| Compound | Space group | Case | Method | Remark | Result |
|---|---|---|---|---|---|
| clean (-111) face of HfO2 in the monoclinic phase | - | surface Hf atom (bonded to 6 O, and to F of the adsorbate; 1.6 Å below the adsorbate-free surface's top heavy atom; one of 3 alike) beside the adsorbed product of the step WF5* → WF4* + F* (earlier: WF6 dissociates at its bond to F), adsorbed at a surface density of 0.76 × 10¹⁴ per cm² | r²SCAN ΔSCF on r²SCAN+rVV10 geometries | its lab check passed, but had no case like this; the product may have lower forms; less sure for a transition metal in a compound | core-level Hf 4f7/2 binding-energy shift (relative to the substrate's own line) 0.23 eV; initial-state part of the Hf 4f7/2 shift (relative to the substrate's own line) 0.09 eV; final-state (screening) part of the Hf 4f7/2 shift (relative to the substrate's own line) 0.14 eV |
| H_O in a-InSiO (In:Si = 14:1) | - | EF = EC, with ½O2 and ½H2 as reference states | DD-PBE0 | a learned potential made the glass; not checked against measurements | standard deviation over sites of the formation energy (charge +1) 0.49 eV |
| initially bare Au(111), after adsorbing 13.7 Cl per nm² | - | 0.87 nm² cell | r²SCAN+rVV10 | a rebuilt layer, which a real surface needn't reach; from a provisional projection | mean ICOHP of the intact back bonds to Au before the modification (surface Au bonded to 1 Cl of the added atoms) -0.67 eV; mean ICOHP of the intact back bonds to Au after the modification (surface Au bonded to 1 Cl of the added atoms) -0.68 eV |
| molybdenum | Im-3m | Al_Mo + B_i defect complex, cell with 108 lattice sites, defect–defect distance 3.51 Å, 2 bridging host atoms, B 6-fold coordinated to Mo | DFT (r2SCAN) | not checked against measurements; too high if a lone guest has a lower form; the interaction reaches far, so further shells and periodic images may matter | binding energy (positive if they attract) 0.122 eV |
| H-decorated V_N near the interface between Si3N4 and the polar GaN surfaces | - | N-face GaN(000-1)/Si3N4, interface no. 2, 6.0 Å on the GaN side | hybrid DFT (HSE06) | one site in one model; the passivant doesn't stay bonded at the defect; not checked against measurements | passivation reaction energy (negative if exothermic) exchanging atoms with H2 molecules (Fermi level at mid-gap of GaN) 0.27 eV |
| vanadium nitride | P-6m2 | vacancy-mediated Si diffusion, substitutional on the V site, paired with a V vacancy, chemical potentials limited by the elemental phases or spontaneous vacancy formation, competing compounds neglected | optB86b-vdW on r²SCAN geometries | the same calculation in r2SCAN missed its lab check; a structure wasn't relaxed in its final electronic state; diffusion in real samples may be far faster | activation energy of diffusion with equilibrium vacancies (V-rich) 6.76 eV; activation energy of diffusion with equilibrium vacancies (N-rich) 4.02 eV |
| bare NiSi (010) substrate (Pnma axes, b < a, c) | - | C atom (bonded to 2 H, C and S) of intact adsorbed BuSH, adsorbed at a surface density of 0.89 × 10¹⁴ per cm² | r²SCAN ΔSCF on r²SCAN+rVV10 geometries | its lab check passed, but had no case like this; the thin slab distorts; the surface is metastable, as it has a lower form; at best metastable, as a reacted form is lower | core-level C 1s binding energy (from the Fermi level, calibrated to one measured line) 285.40 eV |
| Cl-terminated Ge(001)-(2×1) | - | reaction PH3(g) + Cl* → PH2* + HCl(g) (exchange with a surface group; the two bonds swap partners) at a surface Ge atom, surface cell area 2.56 nm² | transition-state theory on HSE06-D3(BJ)//r²SCAN+rVV10 | not checked against measurements | log10 of the rate of crossing the barrier in s⁻¹ (from the gas at 1 Torr, per free site, 300 °C) -0.2; log10 of the rate of crossing the barrier in s⁻¹ (from the gas at 1 Torr, per free site, 400 °C) 0.2; log10 of the rate of crossing the barrier in s⁻¹ (from the gas at 1 Torr, per free site, 500 °C) 0.5 |
| cubic boron nitride | - | Ti substitutional on B (Ti_{B}), charge 0, spin 1/2, about D2d symmetry, nucleus: B with 4 N at 1.56 to 1.57 Å, 3.61 Å from the atom with the most spin, mean of 4 alike | r²SCAN on HSE06 geometries | - | quadrupole coupling eQVzz/h of ¹¹B -0.05 MHz; net spin on the atom (in its Voronoi cell) 0.000 electrons |
| wurtzite CdSe (P63mc) with In on 2.78% of the Cd sites (4.9×10²⁰ cm⁻³) | - | periodic array of neutral dopants, at the undoped r2SCAN+rVV10 lattice, no spin-orbit coupling | HSE06 on r²SCAN geometries | not checked against measurements | dopant scattering potential for electrons (rms matrix element times cell volume, between states 0.45 Å⁻¹ apart and 0.98 eV from the band edge) 220 eV Å³ |
| amorphous InGaZnO4 with 6.9 OH per nm² | - | band of the bend of OH bonded to Al and In (mixed with the bend of OH bonded to two Zn; the lower in wavenumber of 2 such; one mode per cell) at the reacting site before the step O-AlCl2* + H2O → O-AlCl(OH)* + HCl (earlier: AlCl3 monomer binds at O-H and loses Cl as HCl), 1.2 nm² cell | DFT-PBEsol | not checked against measurements; one small patch, and a learned potential made the glass; rough, from few k-points | infrared intensity (per cell, summed over both in-plane directions) 42 km/mol |
| OH-terminated α-quartz SiO2(0001) (geminal silanols, 9.7 OH/nm²) | - | etch step (*O)SiF3 + ClF3(g) → *OClF2 + SiF4(g) (ClF3 breaking the last Si-O back bond; once the site has reacted with 1 HF), 1.44 nm² supercell | rev-vdW-DF2//r²SCAN+rVV10 | not checked against measurements | adsorption energy before reaction (negative if bound) -0.48 eV; reaction energy (from the separated reactants to the separated products) 0.16 eV; reaction energy (from the separated reactants to the separated products, at the best site found) -0.38 eV; reaction energy (from the separated reactants to the adsorbed products, before desorption) -0.13 eV |
| β-Si3N4(0001) surface with 6.0 NH2/nm² and 6.0 NH/nm² | - | reaction N-SiH2(NEt2)* + NH2 → N-SiH(NH2)(NEt2)* + H (ligand's substitution by a radical; following N-H* + SiH2(NEt2)2 → N-SiH2(NEt2)* + HNEt2; the grafted Si is bonded to one NH of the surface), surface cell area 1.50 nm² | transition-state theory on HSE06-D3(BJ)//r²SCAN+rVV10 | not checked against measurements; a barrierless path may exist; a higher saddle may lie on the way; a lower path may exist | log10 of the rate of crossing the barrier in s⁻¹ (from the gas at 1 Torr, per free site, 100 °C) 0.6; log10 of the rate of crossing the barrier in s⁻¹ (from the gas at 1 Torr, per free site, 200 °C) 1.0; log10 of the rate of crossing the barrier in s⁻¹ (from the gas at 1 Torr, per free site, 300 °C) 1.3; log10 of the rate of crossing the barrier in s⁻¹ (from the gas at 1 Torr, per free site, 400 °C) 1.5 |
| an extra Mo atom in amorphous SiO2 of ordinary density, built by bond switching | - | mean over cells' lowest sites | HSE06 on r²SCAN geometries | not checked against measurements; the glass is a bond-switching model | transition level above valence band (+3/+2) 0.69 eV; transition level above valence band (+2/+1) 3.20 eV; transition level above valence band (+1/0) 4.64 eV |
| alpha-aluminum oxide | - | H–Zn defect pair (H_{i}–Zn_{Al}), charge +1, spin 1/2, about C1 symmetry, nucleus: Al with 6 O at 1.84 to 1.95 Å, 1.93 Å from the atom with the most spin | DD-PBE0 on HSE06 geometries | - | net spin on the atom (in its Voronoi cell) -0.005 electrons |
| H3O⁺-mediated Si–N bond hydrolysis in SiF3–NHSi(CH3)3 (SiCN cluster model) in aqueous solution | - | 1 M etchant, 3 more waters treated explicitly, associative channel | ωB97M-V/SMD//B3LYP-D4 | this method missed its lab check; probably too high, as the hydronium must stay beside the bond | electronic energy of the reactant complex relative to the separated reactants -26.1 kJ/mol; electronic energy of the first transition state relative to the separated reactants (Si-O forms) -21.5 kJ/mol; electronic energy of the first intermediate relative to the separated reactants (adduct) -26.8 kJ/mol; electronic energy of the second transition state relative to the separated reactants (H transfer) -21.5 kJ/mol; electronic energy of the second intermediate relative to the separated reactants (adduct) -61.0 kJ/mol; electronic energy of the third transition state relative to the separated reactants (H transfer) -53.8 kJ/mol |